## Ga0.5Al0.5N/GaN heterojunction on a (0001) AlN substrate
HSE06 + spin-orbit coupling results
remark: this method failed a lab check: barrier for holes
valence band lineup (first layer measured from the second layer): -0.448 eV

## Fm-3m Ag(100) on P-43m Cu3TaS4(100), lattice match 4
r²SCAN+rVV10 with HSE06 band edges results
remark: this method failed a lab check: a barrier's change between two metals on one substrate
n-type Schottky barrier height: 0.851 eV
p-type Schottky barrier height: 2.00 eV

## Fm-3m Au(110) on P21/c As2S3(010)
r²SCAN+rVV10 results
shortest nearest-neighbour distance across the interface: 2.54 angstrom
interface dipole (ID): 0.145 eV

## Pm-3m CsPbBr3(100) deposited on Fm-3m PbS(100)
r²SCAN+rVV10 with HSE06 band edges results
valence band lineup (film measured from the substrate): -0.0532 eV
conduction band lineup (film measured from the substrate): 0.526 eV

## I4/mcm Hf2Si(001) on Fm-3m LaSb(100)
r²SCAN+rVV10 results
work of separation: 2.21 J/m^2
shortest nearest-neighbour distance across the interface: 3.25 angstrom
V_CPD: 0.434 eV

## R-3c AlF3(10-14)/P3_221 SiO2(10-11) interface, lattice match 2
r²SCAN+rVV10 results
shortest nearest-neighbour distance across the interface: 1.58 angstrom

## I4/mmm Sm2O2Te(103) deposited on Pnma CsPbBr3(010)
r²SCAN+rVV10 with HSE06 band edges results
remark: 4f levels left out
valence band lineup (film measured from the substrate): 0.686 eV
conduction band lineup (film measured from the substrate): 1.04 eV

## F-43m ZnS(100) deposited on I-42m Ag2ZnSnS4(001)
r²SCAN+rVV10 with HSE06 band edges results
valence band lineup (film measured from the substrate): 0.382 eV
conduction band lineup (film measured from the substrate): 2.46 eV